A surface Zn atom (bonded to 3 O, and to Cl of the adsorbate; level with the adsorbate-free surface's top heavy atom; one of 2 alike) beside intact adsorbed HfCl4 on clean (10-10) surface of wurtzite ZnO (adsorbed at an areal density of 0.75/nm²) was studied in HSE06 ΔSCF on r²SCAN+rVV10 geometries (remark: its lab check passed, but had no case like this; its calibration, in a metal, may not carry over), where its Zn 2p3/2 binding energy (referenced to the vacuum level of the adsorbate-free surface, calibrated to one measured line) equals 1026.52 eV.